At the r2SCAN+rVV10 level, the reaction O-SiMe3* + BCl3 → O-BCl2* + SiMe3Cl (inhibitor's displacement; following O-H* + SiMe3(NMe2) → O-SiMe3* + HNMe2; the grafted Si is bonded to one O of the surface) on α-cristobalite SiO2(101) with 4.9 single silanols per nm² (1.63 nm² cell) (remark: not checked against measurements) shows an activation energy with respect to the adsorbed reactant of 1.79 eV, an ETS relative to separated reactants of 1.12 eV, an Ea,rev (from adsorbed products) of 1.99 eV and a ΔE‡_overall, largest rise from any state to a subsequent one, desorption step included of 1.79 eV.
According to RPBE//r2SCAN+rVV10, the etch step (*Si)SiF3 + HCl(g) → *SiH + SiClF3(g) (HCl breaking the last Si-Si back bond; once the site has reacted with 2 HF) on Si(111), with one H on each top Si atom (1.15 nm² cell) (remark: r2SCAN+rVV10 missed its lab check on barriers; a higher saddle may lie on the way; other bonds change too) has a reaction barrier with respect to the adsorbed reactant of 2.02 eV, a transition state energy with respect to the separated reactants of 2.03 eV and a reverse activation barrier relative to the adsorbed products of 2.72 eV.